LiMgSc2Pt2 (P-1, triclinic) by DFT (LDA) (remark: doubtful: it includes the strain energy of another functional's geometry) -> formation energy referenced to the Cmcm phases of MgScPt and LiScPt -2.369 meV/atom